First-principles data

Calculations on a Zn atom (bonded to 3 O; 3.44 Å from the defect) at an O vacancy holding two H (charge 0; as two H on metals; the missing O was bonded to 1 In, 1 Ga and 2 Zn; nearest metals In at 1.9 Å, Zn at 2.4 Å, Zn at 2.4 Å, Ga at 2.7 Å and Zn at 3.4 Å) in amorphous mixed oxide of indium, gallium and zinc in the atomic proportions 1:1:2 with HSE06 on r²SCAN geometries (remark: such values missed their lab check; a learned potential made the glass; includes a lasting rearrangement of the glass) yield a quadrupole coupling C_Q of ⁶⁷Zn of 51.6 MHz.
Calculations on the reaction Rh(CH3C(O)CHC(CH2)O)(CO)2* → Rh(CO)2* + CH3C(O)CHC(CH2)O* on Si-terminated MnP-type RhSi(011) (axes b < a < c) with r²SCAN+rVV10//rev-vdW-DF2 (remark: this method puts whole depositions too far uphill) yield a reaction energy (each species adsorbed separately) of -1.01 eV.
With DD-RSH-CAM, we obtain for vanadium incorporated on the Zn sublattice in ZnInGaO<sub>4</sub> in #160 (remark: this method missed its lab check on levels) a zero phonon line (electron capture at charge +3) of 2.42 eV, a relaxation energy (electron capture at charge +3) of 1.35 eV, a mean phonon energy (electron capture at charge +3) of 89 meV, a lower bound on the Huang Rhys factor (electron capture at charge +3) of 15.1, a classical barrier to nonradiative capture (electron capture at charge +3) of 0.22 eV and an emission peak if radiative (electron capture at charge +3) of 1.08 eV.
With optB88-vdW//r²SCAN+rVV10, we obtain for tricarbonyl(trimethylenemethane)ruthenium adsorbed on a full inhibitor layer of trimethoxy(propyl)silane (bound by Si(nPr)(OMe)3 + H* → SiC5H13O2* + CH4O; 2.0 per nm²), less one molecule per cell, on amorphous TiO<sub>2</sub> film surface with an areal OH density of 4.1/nm² (in-plane cell area 1.46 nm²) (remark: not checked against measurements; one patch of a glass that a learned potential made) a molecular adsorption energy (negative if bound) of -1.03 eV.
Calculations on CF<sub>2</sub> on amorphous SiO<sub>2</sub> (4.1 F per nm²) (adsorbed as the whole molecule, 0.69 per square nanometre) with r²SCAN+rVV10 (remark: one small patch, and a learned potential made the glass; the surface is metastable, as it has a lower form; at best metastable, as a reacted form is lower in r2SCAN+rVV10) yield a deformation energy of the surface of 0.02 eV, a deformation energy of the adsorbate of 0.00 eV, an interaction energy of the deformed adsorbate and surface of -0.34 eV, a nonlocal dispersion term of the adsorption energy of -0.16 eV, a zero-point energy change on adsorption of 0.03 eV and a highest harmonic wavenumber of the adsorbate of 1222 cm-1.
With optB88-vdW//r²SCAN+rVV10, we obtain for the reaction [C4H9S]* + Hf(NMe2)4 → NMe2* + [C4H9S]Hf(NMe2)3 (Hf(NMe2)4 = tetrakis(dimethylamido)hafnium) at a full inhibitor layer of butanethiol (bound by BuSH + OH* → C4H9S* + H2O; 3.3 per nm²) on amorphous HfO<sub>2</sub> film surface with an areal OH density of 6.7/nm² (in-plane cell area 1.19 nm²) (remark: not checked against measurements; from a constrained structure, not a true saddle; one patch of a glass that a learned potential made) a transition-state energy (relative to the separated reactants) of -0.14 eV and an activation barrier (from the adsorbed state) of 0.99 eV.
Calculations on TiN in #225 (tensile axis ∥ [210], all other σ<sub>ij</sub> = 0) with RPBE (remark: past the first instability in r2SCAN) yield a true tensile stress (at 12.5% tensile strain) of 31.1 GPa, a true tensile stress (at 15% tensile strain) of 31.7 GPa and a true tensile stress (at 17.5% tensile strain) of 31.1 GPa.
With hybrid DFT (HSE06), we obtain for Ag<sub>i</sub> in alpha-Al<sub>2</sub>O<sub>3</sub> in #167 (remark: a lower state may be missing; the guest may have taken a host atom's site; less sure for a partly filled d or f shell; the host's gap may be too narrow; this method missed its lab check) a transition level above valence band (+3/+2) of 1.49 eV, a transition level below conduction band (+3/+2) of 6.62 eV, a transition level above valence band (+2/+1) of 2.45 eV, a transition level below conduction band (+2/+1) of 5.66 eV, a transition level above valence band (+1/-1) of 6.72 eV and a transition level below conduction band (+1/-1) of 1.39 eV.
With transition-state theory on rev-vdW-DF2//r²SCAN+rVV10, we obtain for the etch step *MoO2Cl + *Cl → MoO2Cl2(g) (the Mo is an adatom, and takes Cl from the terrace) on Mo(110) with 0.9 Cl per nm² on its terrace (1.12 nm² cell) (remark: not checked against measurements; a higher saddle may lie on the way; the products lie above the transition state) a log10 of the rate constant of crossing the barrier in s⁻¹ (25 °C) of 1.8, a log10 of the rate constant of crossing the barrier in s⁻¹ (250 °C) of 6.6 and a log10 of the rate constant of crossing the barrier in s⁻¹ (600 °C) of 9.1.
Calculations on the electron-induced dipolar dissociation of gaseous Ru(CO)(PF<sub>3</sub>) into Ru(CO)⁺ and PF<sub>3</sub>⁻ with ωB97M-V//ωB97X-D3(BJ) (remark: not checked against measurements; unsure, as CCSD(T) disagrees; a ground state's spin is unsure) yield a thermochemical threshold energy at 0 K of 9.26 eV.
Calculations on the reaction Al(CH3CH(CH2)CH3)* → Al* + CH3CH(CH2)CH3* on Al-terminated γ-TiAl(110) with harmonic transition-state theory on r²SCAN+rVV10//rev-vdW-DF2 (remark: the same calculation in rev-vdW-DF2 missed its lab check on barriers; the slab's lower magnetic state isn't used) yield a log10 of the forward rate constant in s⁻¹ (200 °C) of -1.9, a log10 of the forward rate constant in s⁻¹ (300 °C) of 0.7, a log10 of the forward rate constant in s⁻¹ (400 °C) of 2.5 and a log10 of the backward rate constant in s⁻¹ (300 °C, per site at unit coverages) of 11.3.
Calculations on an In atom (bonded to 6 O; 2.84 Å from the defect) at an O vacancy holding two H (charge 0; as two H on metals; the missing O was bonded to 1 In and 2 Ga; nearest metals Ga at 1.8 Å, In at 2.1 Å, Ga at 2.9 Å, Ga at 3.0 Å and Ga at 3.3 Å) in amorphous In-Ga oxide (In:Ga = 1:1) with DFT (r2SCAN) (remark: such values missed their lab check, which had only other elements; a learned potential made the glass; includes a lasting rearrangement of the glass) yield a quadrupole coupling C_Q of ¹¹⁵In of 311 MHz and a field-gradient asymmetry η of 0.26.
Calculations on an F atom (bonded to 3 Ru of the surface) of reacted SF4 (split into F3S (on Ru) and F (on Ru)) on bare Ru(0001) (coverage 0.99 per nm²) with PBEsol ΔSCF on r²SCAN+rVV10 geometries (remark: not checked against measurements; other products may be lower) yield a core-level F 1s binding-energy shift (relative to F bonded to S in gaseous SF4, the mean over its unlike such atoms, after adding the adsorbate-free surface's work function) of -5.47 eV.
Calculations on H2O adsorbed on a full inhibitor layer of pivalic acid (bound by tBuCOOH + NH2* → C5H9O2* + NH3; 3.4 per nm²) on amorphous Si<sub>3</sub>N<sub>4</sub> with 4.3 NH<sub>2</sub> and 4.3 NH per 100 Å² of surface (in-plane cell area 1.16 nm²) with rev-vdW-DF2//r²SCAN+rVV10 (remark: r2SCAN+rVV10 missed its lab check on layers' densities and losses; one patch of a glass that a learned potential made; the slab has a lower form) yield a molecular adsorption energy (negative if bound) of -0.34 eV.
With r²SCAN+rVV10, we obtain for the reaction GeH4(g) + Cl* → H* + GeH3Cl(g) (exchange with a surface group; the two bonds swap partners) at a surface Si atom on Si<sub>0.5</sub>Ge<sub>0.5</sub>(001)-2×1 with Cl surface coverage, in-plane lattice constant fixed to that of Si (ε = −2.0%) (in-plane supercell area 2.36 nm²) (remark: one random arrangement of the alloy) a zero-point correction to the activation barrier (from the adsorbed state) of 0.00 eV, a zero-point correction to the transition-state energy (relative to the separated reactants) of 0.02 eV, a zero-point correction to the adsorption energy before reaction of 0.02 eV and a zero-point correction to the reaction energy (from the separated reactants to the separated products) of 0.03 eV.
Calculations on O<sub>i</sub> in CaSi<sub>2</sub> in #166 with DFT (r2SCAN) (remark: not checked against measurements) yield a formation energy relative to that of O's most stable site (extreme Ca-rich limit, where a native defect costs no energy) of 0.00 eV, a formation energy relative to that of O's most stable site (extreme Si-rich limit, where a native defect costs no energy) of 0.00 eV and a formation energy relative to that of O's most stable site (chemical potentials midway between their two extremes) of 0.00 eV.
With r²SCAN+rVV10//rev-vdW-DF2, we obtain for the reaction Al(CH3)2Cl2* → Al(CH3)Cl2* + CH3* on Al/Ni-terminated NiAl(110) (remark: this method puts whole depositions too far uphill) a reaction energy (each species adsorbed separately) of -0.54 eV.
Calculations on Cl⁻ production by DEA to gas-phase ZnClI with ZnI as the neutral fragment with PBE0-D3(BJ)//ωB97X-D3(BJ) (remark: not checked against measurements) yield a thermochemical threshold energy at 0 K of 0.72 eV.
With DFT (r2SCAN), we obtain for Sn<sub>Ga</sub>-V<sub>Ga</sub> in monoclinic Ga<sub>2</sub>O<sub>3</sub> (most favourable atomic arrangement for each defect charge) (remark: its two charges lie on unlike sites or axes; not checked against measurements) a transition level above valence band (0/-2) of 0.93 eV, a pressure coefficient of the transition level's height above the valence band (0/-2) of 17 meV/GPa and a pressure coefficient of the transition level's depth below the conduction band (0/-2) of 28 meV/GPa.
Calculations on magnesium-doped zinc blende ZnO, 66.7 at.% on the cation sublattice (relaxed lattice parameters and positions (zero stress), one Mg<sub>32</sub>Zn<sub>16</sub>O<sub>48</sub> SQS, no configurational averaging) with DFT (r2SCAN) (remark: not checked against measurements) yield a lattice constant a of 4.557 Å.
Calculations on a regular Al-O bond near the interface of Al2O3 on Ga-terminated GaAs(001) (1.2 Å into the amorphous Al2O3 from interface 1, the upper cation-terminated (001) face of GaAs against Al2O3, total charge 0, reaction: Al-O + HF → Al-F + H-O) with RPBE (remark: one path at one site in one model; the bonds that change differ from those named; may include a change elsewhere in the stack; the start is hardly a minimum; not checked against measurements) yield a forward barrier of 0.03 eV and a reaction energy (final less initial state) of -1.38 eV.
Calculations on wurtzite AlN with Ga on 8.33% of the cation sites (stress-free, one quasi-random Al44Ga4N48 cell) with DFT (PBEsol) (remark: the same calculation in HSE06 missed its lab check) yield a theoretical band gap (counting any defect levels) of 3.88 eV.
Calculations on the gas-phase reaction [LaMe3]2 → 2 LaMe3 with ωB97M-V//PBE0-D3(BJ) (remark: not checked against measurements) yield a dissociation enthalpy at 298 K of 228.0 kJ/mol, a Gibbs energy of reaction at 298 K and 1 bar of 171 kJ/mol, a Gibbs energy of reaction at 500 K and 1 bar of 133 kJ/mol and a Gibbs energy of reaction at 700 K and 1 bar of 96 kJ/mol.
Calculations on adsorbed BCl on Rh(211) with optB88-vdW//rev-vdW-DF2 (remark: the same calculation in rev-vdW-DF2 missed its lab check) yield a formation energy (against BH3(g), HCl(g) and H2(g)) of -3.00 eV.